Within DFT (LDA), WMo2Si6 in No. 21 is found to have a B0 of 231 GPa. Within SevenNet-0+D3(BJ) (machine-learned potential), ordered MoS0.75Se0.5Te0.75 in No. 8 is found to have a B0 of 50 GPa. Within DFT-PBEsol, PdNiSi in P3m1 is found to have a B0 of 121 GPa. ordered Sn0.5Si0.25Ge0.25O2 in No. 6 was studied in SevenNet-0 (machine-learned potential), where its B0 equals 212 GPa.